First-principles data

compound  symmetry  case  theory  formation energy [eV]
trigonal C2Si  #156  point defect Si_C^× (site 3 of 4), biaxial ε∥ = -1.2% in (0001) ({111} in cubic indices), 24 atoms/cell, Si-rich chemical potentials  DFT (PBE)  6.51
tetragonal nickel disilicide (NiSi2)  #140  point defect V_Si^×, 24-atom supercell at +0.8% equibiaxial strain parallel to (001), Si-rich growth conditions  DFT (r2SCAN)  -0.14
tetragonal Sc2GaAlN4  #82  point defect Ga_Al^×, 32-atom cell, μi = μi(pure element)  SevenNet-0+D3(BJ) (machine-learned potential)  1.88
tetragonal Ca4In2N  #141  point defect V_In^×, 28-atom cell, μi = μi(pure element)  PET-OMat-S (machine-learned potential)  1.73